We ran B2GP-PLYP-D3(BJ)//ωB97X-D3(BJ) on the gas-phase dissociative ionization e⁻ + Re(O)Me → ReMe⁺ + O + 2 e⁻ (remark: not checked against measurements; includes a large, rough spin-orbit shift) and found that its thermochemical threshold at 0 K is 13.81 eV.
We ran r2SCAN-D4//ωB97X-D3(BJ) on the gas-phase dissociative ionization e⁻ + TaMe2 → TaMe⁺ + CH3 + 2 e⁻ (remark: not checked against measurements) and found that its thermochemical threshold at 0 K is 9.81 eV.
We ran PBE0-D3(BJ)//ωB97X-D3(BJ) on the gas-phase DI process e⁻ + Mo(CO)3 → 2e⁻ + Mo(CO)2⁺ + CO (remark: not checked against measurements) and found that its thermochemical threshold at 0 K is 9.77 eV.
When the process LaH2(NH2)(g) + e⁻ → LaH(NH2)(g) + H⁺(g) + 2e⁻ is calculated with CCSD(T)//ωB97X-D3(BJ) (remark: not checked against measurements), the thermochemical threshold at 0 K is 16.53 eV.
When the gas-phase ion-pair formation e⁻ + MoCp(CO) → MoCp⁻ + CO⁺ + e⁻ is calculated with CCSD(T)//ωB97X-D3(BJ) (remark: not checked against measurements; some of this molecule's thresholds have a large triples correction; a ground state's spin is unsure), the thermochemical threshold at 0 K is 15.15 eV.
When the gas-phase ion-pair formation e⁻ + CHF2CHF → C2HF3⁺ + H⁻ + e⁻ (parent molecule: 1,2,2-trifluoroethyl radical) is calculated with CCSD(T)//ωB97X-D3(BJ) (remark: not checked against measurements), the thermochemical threshold at 0 K is 11.18 eV.
We ran ωB97M-V//ωB97X-D3(BJ) on the gas-phase ion-pair formation e⁻ + Ga(OEt) → Ga⁺ + OEt⁻ + e⁻ (remark: not checked against measurements) and found that its thermochemical threshold at 0 K is 8.35 eV.
We ran r2SCAN-D4//ωB97X-D3(BJ) on the gas-phase dissociative ionization e⁻ + Ru(allyl)Br(CO)2 → RuBr(CO)2 + allyl⁺ + 2 e⁻ (remark: not checked against measurements) and found that its thermochemical threshold at 0 K is 10.51 eV.
We ran B2GP-PLYP-D3(BJ)//ωB97X-D3(BJ) on the gas-phase dissociative electron attachment e⁻ + Ti(NMe2)2(OH) → Ti(NMe2)2⁻ + OH (remark: not checked against measurements; spin-contaminated) and found that its thermochemical threshold at 0 K is 5.14 eV.
When the gas-phase dissociative ionization e⁻ + Sn(SiMe3)Cl3 → SnCl3⁺ + SiMe3 + 2 e⁻ is calculated with r2SCAN-D4//ωB97X-D3(BJ) (remark: not checked against measurements), the thermochemical threshold at 0 K is 11.67 eV.
When the gas-phase dissociative electron attachment e⁻ + TeH(NEtMe) → Te(NEtMe) + H⁻ is calculated with PBE0-D3(BJ)//ωB97X-D3(BJ) (remark: not checked against measurements), the thermochemical threshold at 0 K is 1.83 eV.
When the polar dissociation of an isolated HfOCl molecule to HfO⁺ and Cl⁻ by electron impact is calculated with ωB97M-V//ωB97X-D3(BJ) (remark: not checked against measurements), the thermochemical threshold at 0 K is 8.57 eV.
We ran ωB97M-V//ωB97X-D3(BJ) on the gas-phase dissociative electron attachment e⁻ + SiH2(PH3) → SiH2⁻ + PH3 (remark: not checked against measurements) and found that its thermochemical threshold at 0 K is -0.06 eV.
When the gas-phase dissociative electron attachment e⁻ + Et2S2 → CH3CH2SSCH2CH2 + H⁻ (parent molecule: diethyl disulfide) is calculated with B2GP-PLYP-D3(BJ)//ωB97X-D3(BJ) (remark: not checked against measurements), the thermochemical threshold at 0 K is 3.66 eV.
When the EI fragmentation of gaseous Au(PF3) to Au⁺ (Au(PF3) + e⁻ → Au⁺ + PF3 + 2e⁻) is calculated with PBE0-D3(BJ)//ωB97X-D3(BJ) (remark: not checked against measurements), the thermochemical threshold at 0 K is 10.09 eV.
We ran PBE0-D3(BJ)//ωB97X-D3(BJ) on the gas-phase dissociative electron attachment e⁻ + SiMe2Ph → SiMePh⁻ + CH3 (remark: not checked against measurements) and found that its thermochemical threshold at 0 K is 1.79 eV.